Simulation summary

MACE-MPA-0 (machine-learned potential) run on Cs3BiSbBr9 (P3m1) finished: highest Γ-point phonon frequency of the simulation cell = 208.3 cm^-1, alloy formation enthalpy from the P-3m1 parent compounds Cs3Bi2Br9 and Cs3Sb2Br9 = -1.008 meV/atom
LAK run on zinc-blende SnC (F-43m) finished: highest Γ-point phonon frequency of the simulation cell = 637.2 cm^-1